{"formula": "amorphous SiO2 (4.1 OH/nm²)", "case": "etch step (*O)2SiF2 + HF(g) + HF(g) → (*O)SiF3 + *OH + HF(g) (HF breaking the Si-O back bond, with a second HF as the proton's relay; once the site has reacted with 1 HF), at a site where one Si atom starts bonded to F at 1.57, F at 1.58, O at 1.59, O at 1.61 Å, 1.45 nm² cell", "xc": "r2SCAN+rVV10", "remark": "one patch of a glass that a learned potential made; one site of one small amorphous model; the surface is metastable, as it has a lower form", "zero-point energy contribution to the activation energy from the adsorbed state [eV]": -0.08, "ZPVE correction to the saddle-point energy relative to isolated reactants [eV]": 0.07, "zero-point correction to the joint adsorption energy of both molecules before they react [eV]": 0.14, "ΔZPE of reaction (separated reactants → separated products) [eV]": 0.09}
{"formula": "H-terminated Si(100)-(2×1) with one H per dimer atom", "case": "reaction Si-H* + Hf(NEtMe)4 → Si-Hf(NEtMe)3* + HNEtMe (ligand exchange on a hydrogen-ended surface), 1.18 nm² cell", "xc": "r2SCAN+rVV10", "remark": "crowded by its periodic images", "ZPE contribution to the surface reaction barrier E_a, referenced to the adsorbed reactant [eV]": -0.03, "ΔE_ZPE of the TS with respect to the separated reactants [eV]": -0.03}